compound  system  method  remark  effective coordination number of Ni  mean bond distance of Ni to its bonded neighbours [Å]  effective coordination number of Hf  mean bond distance of Hf to its bonded neighbours [Å]  effective coordination number of O  mean bond distance of O to its bonded neighbours [Å]
tetragonal P42/nmc HfO<sub>2</sub> with Ni substituting 3.12% of the cation sites and charge-compensating vacancies on 1.56% of the O sites  fully relaxed, single Hf<sub>31</sub>NiO<sub>63</sub> SQS  r2SCAN+rVV10  the tetragonal cell is distorted, and is tetragonal only on average  4.6  2.035  6.6  2.129  3.3  2.129